Calculated properties

Task: estimate the r2SCAN with half a core hole result for an O atom (neighbours Ga at 1.87 Å (which has 4 O), Ga at 2.04 Å (4 O), In at 2.16 Å (4 O); 1.81 Å from the defect) at an O vacancy (charge +2; the missing O was bonded to 3 In and 1 Ga; nearest metals Ga at 2.1 Å, In at 2.3 Å, In at 2.6 Å, In at 2.6 Å and Ga at 3.3 Å) in low-density non-crystalline InGaZnO4 (mass density 5.53 g/cm³) (remark: such values missed their lab check; a learned potential made the glass; includes a lasting rearrangement of the glass).
Answer: O K-edge XANES onset shift (same atom, with defect minus without) -0.11 eV and E_centroid(with defect) − E_centroid(without defect) for the same atom's O K-edge absorption -0.60 eV